Calculated properties

Compound, Symmetry, System, Method, Result
Sr₆Co₂C₆P₅N, "Pm, #6", -, PBEsol, energy of mixing from Sr3CoC3N3 and Sr3CoC3P3 in the P63/m structure 7.946 meV/atom
double perovskite La₂ZnRhO₆(010) surface, -, 11.3 Å thick film, HSE06, theoretical band gap 1.5 eV
Y₅SbBi₄, "Immm, #71", "neutral H at an interstitial site (Hᵢ), supercell of 30 atoms", r²SCAN+SOC, density of states within about 0.4 eV of the Fermi level 0.178 states/eV per atom
Ag₂HgSnS₂Te₂, "Fmm2, #42", "Au dopant on an Ag site (Au_Ag), 1 out of 8", r2SCAN, substitution energy 0.3 eV